| compound | case | theory | remark | result |
|---|---|---|---|---|
| Y$_{2}$O$_{3}$(111) (bixbyite, Ia-3, fluorinated surface, 3.1 F/nm²) | reaction Y* + 3 F* + pyridine(g) → Y vacancy + YF3(py)(g) (py = pyridine) at a top Y atom (originally bonded to 3 O and 3 F), 1.94 nm² slab cell | RPBE//r²SCAN+rVV10 | not checked against measurements | overall reaction energy, normalised to the number of atoms removed 4.93 eV |
| gas-phase dissociative ionization e⁻ + Mo(NtBu)(NH2) → Mo(NtBu) + NH2⁺ + 2 e⁻ | - | CCSD(T)//ωB97X-D3(BJ) | not checked against measurements; a ground state's spin is unsure; spin-contaminated | minimum energy thermochemically required for the reaction at 0 K 15.06 eV |